- Mo3B2 in P4/mbm, Ga substituting for Mo (6-fold site), 1 in 18: HSE12s average DOS within approximately ±0.4 eV of the Fermi level 0.375 states/eV per atom
- monoclinic TaSn$_3$S$_8$ in P2/m: r²SCAN average DOS within approximately ±0.4 eV of the Fermi level 0.168 states/eV per atom
- monoclinic HfTa$_5$W$_6$ in C2/m: MS-PBEl average DOS within approximately ±0.4 eV of the Fermi level 0.873 states/eV per atom
- orthorhombic UAu$_2$Al in Pnma: GGA-PBEsol (remark: not the ground state) average DOS within approximately ±0.4 eV of the Fermi level 1.830 states/eV per atom, spin polarization near E$_F$ 72.22 %, largest atomic spin magnetic moment 2.042 Bohr magnetons
- La2SbTe3 in P4/nmm, neutral Te vacancy (site 3 of 3), 24-atom cell: LAK (remark: doubtful) average DOS within approximately ±0.4 eV of the Fermi level 0.235 states/eV per atom
- Pd9CuSn2 in P4/mmm, Al substituting for Sn, 1 in 4: GGA-PBEsol average DOS within approximately ±0.4 eV of the Fermi level 0.819 states/eV per atom
- rhombohedral AgInSe$_2$ in R$\bar{3}$m, phosphorus dopant on an indium site (PIn), substituted fraction x = 1/7: GGA-PBEsol (remark: doubtful: this method may have relaxed the cell to another structure than the given one) average DOS within approximately ±0.4 eV of the Fermi level 0.281 states/eV per atom
- PtTa2S6 in C2/m, Br substituting for S (site 2 of 3), 1 in 18: vdW-DF-cx average DOS within approximately ±0.4 eV of the Fermi level 0.148 states/eV per atom
- rhombohedral V$_3$Cr$_4$ in R$\bar{3}$, manganese dopant on a chromium site (Mn$_{\mathrm{Cr}}$) (next to 8 Cr), substituted fraction x = 1/16: GGA-PBEsol average DOS within approximately ±0.4 eV of the Fermi level 0.779 states/eV per atom
- orthorhombic Ti$_3$CrN$_4$ in Pmmm, neutral hydrogen in an interstitial position (H$_{\mathrm{i}}$), supercell of 32 atoms: GGA-PBEsol average DOS within approximately ±0.4 eV of the Fermi level 0.447 states/eV per atom, spin polarization near E$_F$ 7.63 %, largest atomic spin magnetic moment 1.966 Bohr magnetons
- tetragonal PtPd$_9$Au$_2$ in P4/mmm, neutral palladium vacancy (VPd) (site 3 of 4), supercell of 24 atoms: GGA-PBEsol average DOS within approximately ±0.4 eV of the Fermi level 1.476 states/eV per atom
- Ca₃TlN in Pm3̄m, lead substituting for calcium, 1 out of 24: LDA average DOS within approximately ±0.4 eV of the Fermi level 0.683 states/eV per atom
- cubic Hf$_4$Co$_7$Ge$_6$ in Im$\bar{3}$m, titanium dopant on a hafnium site (TiHf), substituted fraction x = 1/8: GGA-PBEsol average DOS within approximately ±0.4 eV of the Fermi level 0.548 states/eV per atom
- tetragonal LuFe$_4$Al$_8$ in I4/mmm, neutral aluminum vacancy (VAl) (12-fold site), supercell of 26 atoms: optB88-vdW average DOS within approximately ±0.4 eV of the Fermi level 0.642 states/eV per atom, spin polarization near E$_F$ -23.90 %, total spin moment per cell 10.36 Bohr magnetons, largest atomic spin magnetic moment 1.435 Bohr magnetons
- Pt2Cu4Al9 in R3, neutral Al vacancy (site 4 of 5), 30-atom cell: optB88-vdW average DOS within approximately ±0.4 eV of the Fermi level 0.209 states/eV per atom
- trigonal Zr$_3$PtPd$_2$Al$_3$ in P31m, copper dopant on a palladium site (CuPd), substituted fraction x = 1/6: r2SCAN+rVV10 average DOS within approximately ±0.4 eV of the Fermi level 0.623 states/eV per atom